Calculations on Be$_{17}$Ti$_2$ (R$\bar{3}$m) (r2SCAN structure) with PBEsol + Boltzmann transport with a constant mean free path (remark: not checked against measurements) yield a transverse Lorentz-force magnetoresistance Δρ/ρ (mean over three axes, B × MFP = 100 T nm) of 2.9 %, a transverse Lorentz-force magnetoresistance Δρ/ρ (mean over three axes, B × MFP = 1000 T nm) of 58 %, an orbital Δρ/ρ (B ∥ I, three-axis average, Bℓ = 100 T nm) of 1.5 % and an orbital Δρ/ρ (B ∥ I, three-axis average, Bℓ = 1000 T nm) of 27 %. Calculations on a surface Ti atom (bonded to H and 3 O, and to 2 Cl and Mo of the adsorbate; 0.8 Å above the adsorbate-free surface's top heavy atom) beside intact adsorbed MoCl5 on (111) face of TiN with a full O adlayer, one-third H-capped, occupying the positions of the missing next N layer (coverage 1.08 per nm²) with r2SCAN ΔSCF on r2SCAN+rVV10 geometries (remark: its lab check passed, but had no case like this; an idealized termination; may be in another magnetic state; a bond of the surface opens) yield an initial-state part of BE(Ti 2p3/2) − BE(substrate Ti 2p3/2) of 1.46 eV. Calculations on an In atom (bonded to 5 O; 3.55 Å from the defect) at an O vacancy holding two H (charge 0; as two H on metals; the missing O was bonded to 2 In and 2 Zn; nearest metals Zn at 1.9 Å, In at 2.2 Å, Zn at 2.5 Å, In at 2.5 Å and Zn at 3.0 Å) in amorphous In-Ga-Zn-O (In:Ga:Zn = 3:1:1) with r2SCAN (remark: such values missed their lab check, which had only other elements; a learned potential made the glass) yield a ¹¹⁵In quadrupolar coupling constant C_Q of 144 MHz and an electric field gradient asymmetry parameter of 0.15. With optB88-vdW//r2SCAN+rVV10, we obtain for the reaction [S]* + HfCp(NMe2)3 → NMe2* + [S]Hf(C5H5)(NMe2)2* (HfCp(NMe2)3 = (cyclopentadienyl)tris(dimethylamido)hafnium) at a full inhibitor layer of benzenethiol (bound by PhSH → C6H5* + S* + ½ H2; 2.0 per nm²) on clean (110) surface of tungsten (1.48 nm² cell) (remark: not checked against measurements; from a constrained structure, not a true saddle) an E$_{TS}$ relative to the separated reactants of 1.11 eV and an energy barrier with respect to the adsorbed state of 2.27 eV. Calculations on XeF$_2$ on dehydrated amorphous SiO$_2$ with strained, exposed Si and 1.4 free OH/nm² (coverage 0.69 per nm², intact) with r2SCAN+rVV10 (remark: one small patch, and a learned potential made the glass; the surface is metastable, as it has a lower form; at best metastable, as a reacted form is lower in r2SCAN+rVV10) yield a sum of the net atomic Bader charges over the adsorbate of 0.00 e and a ΔE$_{vac}$ on adsorption of -0.68 eV. With rev-vdW-DF2, we obtain for the reaction Mo(EtCp)* → Mo(cyclo[C(CHCH3)CHCHCHCH])* + H* on Mo(110) a r(C···H) of the scissile bond in the transition structure of 1.48 angstrom, a magnitude of the TS imaginary frequency with the slab atoms held fixed of 1021 cm^-1, a Bader charge on the adsorbate in the transition state (net) of -1.32 e and a ZPE(TS) − ZPE(reactant state) of -0.13 eV. Calculations on the I-loss channel forming OsI2⁻ in DEA to gaseous OsI3 with ωB97M-V//ωB97X-D3(BJ) (remark: not checked against measurements) yield a minimum energy thermochemically required for the reaction at 0 K of -1.09 eV. Calculations on the etch step (*N)SiF3 + HF(g) + NH3(g) → *NH + NH3(g) + SiF4(g) (HF breaking the last Si-N back bond, with NH3 as the proton's relay; once the site has reacted with 2 HF) on Si$_3$N$_4$ (amorphous, surface F: 4.3 nm⁻², surface NH: 4.3 nm⁻²) (at the Si that starts bonded to F at 1.57, F at 1.58, F at 1.58 and N at 1.67 Å, whose 1.67 Å bond breaks, 1.16 nm² cell) with HSE06-D3(BJ)//r2SCAN+rVV10 (remark: r2SCAN+rVV10 missed its lab check on barriers; its edge-sharing tetrahedra may be unusually reactive; one patch of a glass that a learned potential made; one site of one small amorphous model; the surface is metastable, as it has a lower form) yield a reaction barrier measured from the adsorbed initial state of 0.64 eV, a TS energy relative to isolated reactants of -0.60 eV, a reverse activation energy relative to the adsorbed products of 0.40 eV and a ΔE$_{overall}$ (maximum of later-state minus earlier-state energy, incl. desorption) of 0.94 eV. With r2SCAN, we obtain for Mo$_3$Al$_8$ (C2/m) (remark: not checked against measurements; it has a gap in HSE06, so may be no metal) a product of resistivity and mean free path along the a axis, (ρλ)_xx, constant-λ model of 376 ×10⁻¹⁶ Ω m², a (ρλ)_yy along b, constant mean free path of 655 ×10⁻¹⁶ Ω m², a zz component of the ρλ product, constant mean free path approximation of 418 ×10⁻¹⁶ Ω m², an off-diagonal xz component of the product of resistivity and mean free path, constant-λ model of -34.1 ×10⁻¹⁶ Ω m² and a direction-averaged ρ₀λ product (constant mean free path approximation) of 453 ×10⁻¹⁶ Ω m². With scalar-relativistic CCSD(T), we obtain for a free pair of neutral fluorine and argon atoms (lowest electronic state found, relative to the separate atoms) (remark: not checked against measurements) a two-body interaction energy at 0.35 Å separation of 1063.3 eV, a two-body interaction energy at 0.4 Å separation of 777.1 eV, a two-body interaction energy at 0.45 Å separation of 588.3 eV, a two-body interaction energy at 0.5 Å separation of 450.6 eV, a two-body interaction energy at 0.6 Å separation of 254.8 eV and a two-body interaction energy at 0.7 Å separation of 143.3 eV. Calculations on the vacancy–Hf complex (VGa–HfIn) in ZnGaInO$_4$ (P2/m) (with its cations ordered, in its lowest form at each charge) with HSEsol (remark: the supercell may bias an open shell's anisotropy; not checked against measurements) yield a strain derivative of the defect formation energy, dE_f/dε, for biaxial tension in the (001) plane, q = -1, E$_F$ at the VBM of -142 meV/% and a dE_f/dε (uniaxial stress ∥ [100], tensile ε > 0, q = -1, E$_F$ = E$_{VBM}$) of -19 meV/%. Calculations on SiH$_2$/Si(100)-(2×1)-Cl (one Cl bonded to each dimer atom) (coverage 0.85 per nm², intact) with r2SCAN+rVV10 (remark: not checked against measurements; at best metastable, as a reacted form is lower in r2SCAN+rVV10) yield an energy of adsorption, negative when adsorption is favorable of -1.00 eV.